crystal & symmetry & system & theory & result \\
\hline
Ga5P2As2Sb & C2 & (100) surface, 13.4 Å film & DFT-PBEsol & nearest-neighbor distance averaged over all atoms 2.417 angstrom; z$_{max}$ − z$_{min}$ of the slab's atomic positions 12.20 angstrom; minimum atomic pair distance r$_{min}$ 2.326 angstrom \\
Ta$_2$Nb$_2$C$_3$ & - & (11$\bar{2}$0)-oriented film, ~8 Å thick, indexed on the ordered crystal's axes, outermost Ta replaced by Ti & DFT-PBEsol & nearest-neighbor distance averaged over all atoms 2.093 angstrom; vertical distance between the top and bottom atoms 6.268 angstrom; d$_{NN}$ between a substituted site and the rest of the film 2.042 angstrom \\
Hf$_2$CrN$_3$(001) slab & No. 71 & thickness t = 9.2 Å & DFT-r2SCAN & nearest-neighbor distance averaged over all atoms 2.141 angstrom; z$_{max}$ − z$_{min}$ of the slab's atomic positions 7.763 angstrom; minimum atomic pair distance r$_{min}$ 2.032 angstrom \\
InRhO$_3$ perovskite(001) slab & - & thickness t = 5.3 Å & DFT-HSE06 & nearest-neighbor distance averaged over all atoms 2.000 angstrom; z$_{max}$ − z$_{min}$ of the slab's atomic positions 4.256 angstrom; minimum atomic pair distance r$_{min}$ 1.941 angstrom \\